{"formula": "Hf3 Te2", "sg": "I4/mmm, #139", "case": "ultrathin sheet, 3L", "xc": "vdW-DF3-opt2", "cleavage energy [J/m²]": 0.51}